MgZnC (F-43m) (1 + 1 superlattice) was studied in PBEsol, where its linear birefringence (e-ray index minus o-ray index) equals 0.000.
Within PBEsol, Be₄CoAl (F4̄3m) is found to have a linear birefringence (e-ray index minus o-ray index) of 0.000.